{"compound": "TeF6", "space_group": "Im-3m, cubic", "system": "under 6 GPa", "method": "r²SCAN+D3(BJ)", "remark": "doubtful", "hole conductivity effective mass (directional harmonic mean) [m_0]": 4.453}
{"compound": "Ca2LiAuIn4", "space_group": "Amm2, orthorhombic", "method": "DFT-PBEsol", "E_f [eV per atom]": -0.47}